HSE06 + one-dimensional multiphonon theory gives Te replacing O in monoclinic hafnium oxide (on the O site with 4 Hf neighbours at a mean 2.20 Å, net spin 1 μB at charge +3 and 0 μB at charge +2, in a metastable form at charge +2) (remark: it has rearranged away from the named sites; one charge is never the lowest (negative U); other routes probably dominate; such values missed their lab check badly, and real capture can be far faster) a direct multiphonon capture cross-section at 300 K (electron capture at charge +3) of 5.2e-22 cm², a direct multiphonon capture cross-section at 150 K (electron capture at charge +3) of 2.3e-23 cm², a direct multiphonon capture cross-section at 450 K (electron capture at charge +3) of 9.3e-21 cm², a direct multiphonon capture coefficient at 300 K (electron capture at charge +3) of 4.9e-15 cm³/s and an activation energy of the capture cross-section near 300 K (electron capture at charge +3) of 0.17 eV.
r2SCAN predicts that an In atom (bonded to 5 O; 3.86 Å from the defect) at interstitial H (charge +1; as a hydroxyl; nearest metals Zn at 2.4 Å, Zn at 2.5 Å, In at 2.6 Å, In at 2.8 Å and Ga at 3.3 Å) in amorphous InGaZnO4 quenched at 3 K/ps (remark: such values missed their lab check, which had only other elements; a learned potential made the glass) has a quadrupole coupling C_Q of ¹¹⁵In of -304 MHz and a field-gradient asymmetry η of 0.73.